Simulation summary

Within PBEsol on HSE06 geometries, the S_C-Nᵢ complex in 4H-silicon carbide (4H polytype, charge 0, spin 1/2, on the hexagonal site of C, about C1 symmetry, nucleus: C with 4 Si at 1.86 to 1.90 Å, 1.86 Å from the atom with the most spin) (remark: this charge is never the stable one) is found to have a net spin on the atom (in its Voronoi cell) of 0.027 electrons.

Within PBEsol on HSE06 geometries, an O vacancy with 2 N in place of 2 O beside it (charge +6; 0.1 Å into the amorphous Al2O3 from the interface; nearest its centre are N at 0.4 Å, N at 0.9 Å and Al at 2.3 Å) in a stack of amorphous Al2O3 on amorphous InGaZnO4 (remark: atoms' shifts narrowly missed their lab check; one small model of the interface; includes a wider rearrangement of the stack; an unsure alignment; atoms move off their sites) is found to have an initial-state Al 2p binding-energy shift caused by the defect (one atom 2.3 Å from the defect's centre) of 2.32 eV, an initial-state O 1s binding-energy shift caused by the defect (one atom 2.3 Å from the defect's centre) of 0.84 eV, an initial-state O 1s binding-energy shift caused by the defect (one atom 2.8 Å from the defect's centre) of 2.15 eV, an initial-state O 1s binding-energy shift caused by the defect (one atom 2.9 Å from the defect's centre) of 0.31 eV, an initial-state In 3d binding-energy shift caused by the defect (one atom 3.0 Å from the defect's centre) of 1.40 eV and an initial-state O 1s binding-energy shift caused by the defect (one atom 3.0 Å from the defect's centre) of 2.11 eV.

Within rev-vdW-DF2, the reaction RhCl₃* + H* → RhCl₂* + HCl* on Al/Rh-terminated RhAl(110) precovered with 11.9 H per nm² (1.01 nm² cell) (remark: this method missed its lab check on clean surfaces' barriers; the layer rearranges into a higher form than its reference, and a lower one may exist; the clean surface's value is doubtful) is found to have an energy of the transition state less that on the clean surface, both relative to the gas of 1.45 eV.

A surface Pd atom (bonded to 2 H and 9 Pd, and to Si of the adsorbate; 0.2 Å above the adsorbate-free surface's top heavy atom) beside reacted SiH4 (split into SiH (on Pd) and 3 × H (on Pd)) on clean Pd(111) (coverage 0.95 per nm²) was studied in PBEsol ΔSCF on r2SCAN+rVV10 geometries (remark: its lab check passed, but had no case like this; other products may be lower), where its core-level Pd 3d5/2 binding energy (from the Fermi level, calibrated to one measured line) equals 336.05 eV and its core-level Pd 3d5/2 binding-energy shift (relative to the substrate's own line) equals 0.96 eV.

Within RPBE on r2SCAN geometries, substitutional yttrium on an tantalum site in a-Ta₃₉Al₁₄N₄₇ (mean over sites) (remark: not checked against measurements; a learned potential made the glass) is found to have a substitution energy (against bulk Y and bulk Ta) of -0.48 eV.

Within r2SCAN+rVV10, an N atom (in a molecule with no bond to the surface; bonded to 2 C and W; one of 2 alike) of intact adsorbed W(NtBu)2(NMe2)2 on β-Si3N4(0001) with 6.0 NH2 and 6.0 NH per nm² (coverage 0.67 per nm²) is found to have a bond length N-C of 1.45 Å, a bond length N-W of 1.96 Å and a height above the adsorbate-free surface's top heavy atom of 3.1 Å.

Within LAK on r2SCAN geometries, an In atom (bonded to 5 O; 3.99 Å from the defect) at an O vacancy (charge +2; the missing O was bonded to 3 In and 1 Zn; nearest metals In at 2.3 Å, In at 2.5 Å, In at 2.6 Å, In at 2.8 Å and Zn at 2.9 Å) in amorphous InZnO_x (In/Zn = 2/1) (remark: such values missed their lab check, which had only other elements; a learned potential made the glass; includes a lasting rearrangement of the glass) is found to have a quadrupole coupling C_Q of ¹¹⁵In of 216 MHz.

PH* dissociation to H* and P* on the Cu(111) surface was studied in optB88-vdW//rev-vdW-DF2 (remark: not checked against measurements), where its reaction energy (each species adsorbed separately) equals -0.07 eV.

Within HSE, near-interface V_N, SiO₂ on the polar faces of GaN (3.9 Å into the GaN from interface 1, the Ga face, (0001), of GaN against SiO2) (remark: one site in one model; shallow levels aren't counted) is found to have a stable charge with the Fermi level at the VBM of GaN of 3 e and a stable charge with the Fermi level at the CBM of GaN of -1 e.

Within r2SCAN-D4/SMD//B3LYP-D4, H₃O⁺-assisted cleavage of the Si–O bond by H₃PO₄ in water for the Si(OSiH₃)(OH)F-OSiH₃ cluster model of SiO₂ (3 further explicit waters, etchant at 1 mol/L, its parts already together, associative path) (remark: this method missed its lab check; in ωB97M-V/SMD it lies below a neighboring minimum, so is no barrier from that side) is found to have a Gibbs energy of the third transition state relative to the separated reactants (Si-O breaks, 25 °C) of 67.0 kJ/mol.

the gas-phase ScHCl₂···AlH₃ adduct formed prior to ligand exchange to ScH₂Cl and AlH₂Cl (singlet) was studied in PBE0-D3(BJ)//ωB97X-D3(BJ) (remark: not checked against measurements), where its enthalpy at 298 K relative to the separated reactants equals -191.1 kJ/mol.

Within HSE, Sc on Hf's site in HfZrO4 (space group Pc) (polar orthorhombic phase, Hf and Zr in alternate (001) planes, charge +1, spin 1, about C1 symmetry, nucleus: Zr with 7 O at 2.10 to 2.24 Å, 2.16 Å from the atom with the most spin) (remark: a lower, rearranged state exists; the isotropic part lacks core polarization) is found to have an axial ⁹¹Zr hyperfine coupling b (A∥ = a + 2b) of 0.29 MHz.

Cl_O in amorphous Ga-Zn oxide (Ga:Zn = 1:1) (mean over sites) was studied in HSE (remark: a learned potential made the glass; not checked against measurements; a lower hop is often missed; one hop doesn't show how mobile it is), where its lowest single-hop barrier (charge +1, Cl moves to another place) equals 1.60 eV.

F⁻-induced Si–N bond scission in the SiCN model cluster SiF₃-N(CH₃)SiH₃ in water (3 further explicit waters, etchant at 1 mol/L, associative path) was studied in r2SCAN-D4/SMD//B3LYP-D4 (remark: this method missed its lab check), where its Gibbs energy of the fourth transition state relative to the separated reactants (Si-N breaks, 25 °C) equals -39.1 kJ/mol and its Gibbs energy of the product complex relative to the separated reactants (25 °C) equals -60.0 kJ/mol.

The Mg_B-V_N complex in zinc blende boron nitride (charge -1, spin 1/2, about Cs symmetry, nucleus: B with 3 N at 1.52 to 1.61 Å, 2.75 Å from the atom with the most spin, mean of 2 alike) was studied in r2SCAN on HSE06 geometries, where its quadrupole coupling eQVzz/h of ¹¹B equals -0.73 MHz and its net spin on the atom (in its Voronoi cell) equals 0.080 electrons.

Within r2SCAN ΔSCF on r2SCAN+rVV10 geometries, a surface O atom (bonded to H and 2 Hf, and to Zr of the adsorbate; level with the adsorbate-free surface's top heavy atom) beside the adsorbed product of the step O-H* + ZrCp(NMe2)3 → O-Zr(C5H5)(NMe2)2* + HNMe2 on hydroxylated (001) face of monoclinic-phase HfO₂ bearing 7.6 bridging OH groups per square nanometer (coverage 0.95 per nm²) (remark: its lab check passed, but had no case like this; the product may have lower forms) is found to have a core-level O 1s binding energy (from the vacuum level of the adsorbate-free surface, calibrated to one measured line) of 537.23 eV, a core-level O 1s binding-energy shift (relative to the substrate's own line) of 1.93 eV, an initial-state part of the O 1s shift (relative to the substrate's own line) of 1.08 eV and a final-state (screening) part of the O 1s shift (relative to the substrate's own line) of 0.85 eV.

Within RPBE, a single Co adatom on the Ta(110) surface alloy with 25 at.% Sb in the outermost layer (remark: not checked against measurements; the adatom is metastable, as it's lower once it enters or rearranges the surface; the adatom is partly embedded, or the surface buckles under it; functionals disagree on its spin; the added element's arrangement is assumed) is found to have a hopping diffusion barrier in the easiest direction of 0.817 eV and a barrier for exchange with a surface atom of 0.204 eV.

tetragonal titanium trialuminide (TiAl₃) (space group I4/mmm) (D022 structure, in shear on (001) along [110], other stresses relaxed) was studied in RPBE, where its true shear stress (at 1.4% shear strain) equals 1.25 GPa, its true shear stress (at 3.5% shear strain) equals 3.10 GPa, its true shear stress (at 7% shear strain) equals 6.07 GPa, its true shear stress (at 10.5% shear strain) equals 8.72 GPa, its true shear stress (at 14% shear strain) equals 10.9 GPa and its true shear stress (at 17.5% shear strain) equals 12.7 GPa.

Within HSE, Al on Zr's site next to interstitial F in monoclinic ZrO2 (space group P21/c) (charge -1, spin 1/2, about C1 symmetry, nucleus: O with 3 Zr at 2.05 to 2.11 Å, 4.6 Å from the atom with the most spin) (remark: this charge is never the stable one) is found to have an isotropic ¹⁷O hyperfine coupling a of -4.32 MHz, an axial ¹⁷O hyperfine coupling b (A∥ = a + 2b) of -2.94 MHz, a quadrupole coupling eQVzz/h of ¹⁷O of -0.83 MHz, a field-gradient asymmetry η of 0.32, a net spin on the atom (in its Voronoi cell) of 0.017 electrons and a net s spin on the atom (in its PAW sphere) of 0.001 electrons.

A surface Ge atom (bonded to 3 Ge, and to O of the adsorbate; 0.5 Å below the adsorbate-free surface's top heavy atom) beside the adsorbed product of the step MoO2Cl* → MoO2* + Cl* (earlier: MoO2Cl2 dissociates at its bond to Cl) on bare Ge(100), with buckled dimers (p(2×2)) (coverage 0.78 per nm²) was studied in PBEsol ΔSCF on r2SCAN+rVV10 geometries (remark: its lab check passed, but had no case like this; a 3p hole stands in for the 3d one; the product may have lower forms), where its core-level Ge 3d5/2 binding energy (from the vacuum level of the adsorbate-free surface, calibrated to one measured line) equals 34.18 eV and its core-level Ge 3d5/2 binding-energy shift (relative to the substrate's own line) equals 0.35 eV.

Within r²SCAN, the Al_Si-Naᵢ complex in alpha-quartz silica (space group P3₂21) (in its lowest form at each charge) (remark: the supercell may bias an open shell's anisotropy; not checked against measurements) is found to have a lowest principal value of the elastic dipole (positive if it expands the crystal) (charge +1, Fermi level at the valence band top) of 0.3 eV, a middle principal value of the elastic dipole (positive if it expands the crystal) (charge +1, Fermi level at the valence band top) of 5.1 eV and a highest principal value of the elastic dipole (positive if it expands the crystal) (charge +1, Fermi level at the valence band top) of 11.0 eV.

H₂SO₄ attack on an In(OH)₂(H₂O)-PH₂ cluster representing InP with In–P bond rupture in aqueous medium (3 further explicit waters, etchant at 1 mol/L, its parts already together, a path on which the metal first binds the new group) was studied in ωB97M-V/C-PCM//B3LYP-D4 (remark: this method missed its lab check; includes the metal's uptake of water; the metal may hold too few waters), where its Gibbs energy of the first transition state relative to the separated reactants (H transfer, 25 °C) equals -27.8 kJ/mol, its Gibbs energy of the first intermediate relative to the separated reactants (with the bond whole and no new group other than water on the metal, 25 °C) equals -66.9 kJ/mol, its Gibbs energy of the second transition state relative to the separated reactants (In-O forms, 25 °C) equals -27.3 kJ/mol and its Gibbs energy of the third transition state relative to the separated reactants (In-P breaks, 25 °C) equals -61.4 kJ/mol.

the reaction Ir(MeCp)(chd)* → Ir(chd)* + (MeCp)* on Ir(211) precovered with 7.7 CO per nm² (1.82 nm² cell, chd: 1,3-cyclohexadiene) was studied in harmonic transition-state theory on optB88-vdW//rev-vdW-DF2 (remark: the same calculation in rev-vdW-DF2 missed its lab check on clean surfaces' barriers; any barrier to entering the layer is left out; may be too fast, as any rise to the separated fragments isn't counted), where its log10 of the reaction probability per collision from the gas (300 °C, if the layer doesn't block it) equals 0.0.

Within r2SCAN (VASP), the Au vacancy at the coherent twin boundary on (111) in Au (space group Fm-3m) (remark: not checked against measurements) is found to have a segregation energy (on the site nearest the fault plane, negative if bound) of 0.037 eV and a segregation energy (on the lowest site near the fault, negative if bound) of 0.019 eV.